First-principles data

SevenNet-l3i5 (machine-learned potential) run on GaAsO4 (P21/c) finished: wavenumber of the lowest-lying optical phonon at the Brillouin zone centre (negative if imaginary) = 130.6 cm-1
MACE-MPA-0 (machine-learned potential) run on K1 O3 Rb1 Sn2 (R-3m, rhombohedral) finished: wavenumber of the lowest-lying optical phonon at the Brillouin zone centre (negative if imaginary) = 20.93 cm-1
GGA-PBEsol run on Rh2CoSi (I4/mmm) finished: wavenumber of the lowest-lying optical phonon at the Brillouin zone centre (negative if imaginary) = 111.0 cm-1
GGA-PBEsol run on Cu2 Fe1 Pt3 (P4/mmm, tetragonal) finished: wavenumber of the lowest-lying optical phonon at the Brillouin zone centre (negative if imaginary) = 90.30 cm-1
GGA-PBEsol run on Al2 B2 P3 Sb1 (Cm, monoclinic) finished: wavenumber of the lowest-lying optical phonon at the Brillouin zone centre (negative if imaginary) = 106.5 cm-1
GGA-PBEsol run on B2 HfRu (Pm-3m, cubic), +3% uniaxial deformation along [111], cell otherwise fixed finished: wavenumber of the lowest-lying optical phonon at the Brillouin zone centre (negative if imaginary) = 151.8 cm-1
PET-OMAD-S (machine-learned potential) run on Cl1 H1 Rb2 (P4/mmm, tetragonal) finished: wavenumber of the lowest-lying optical phonon at the Brillouin zone centre (negative if imaginary) = 36.24 cm-1
MACE-MPA-0 (machine-learned potential) run on Cd1 Hg1 Te5 Zn3 (R3m, rhombohedral) finished: wavenumber of the lowest-lying optical phonon at the Brillouin zone centre (negative if imaginary) = 20.02 cm-1
SevenNet-0 (machine-learned potential) run on Au1 F6 Li3 (R3, rhombohedral) finished: wavenumber of the lowest-lying optical phonon at the Brillouin zone centre (negative if imaginary) = -194.7 cm-1
HSE run on Cu2 Nb1 (I4/mmm, tetragonal) finished: wavenumber of the lowest-lying optical phonon at the Brillouin zone centre (negative if imaginary) = 150.5 cm-1
PET-OMAD-S (machine-learned potential) run on In1 Nb8 (I4/mmm, tetragonal) finished: wavenumber of the lowest-lying optical phonon at the Brillouin zone centre (negative if imaginary) = 70.07 cm-1
HSE06+D3(BJ) run on C2H6N10S2 (P-1, triclinic), pressurized to 3 GPa finished: wavenumber of the lowest-lying optical phonon at the Brillouin zone centre (negative if imaginary) = 107.2 cm-1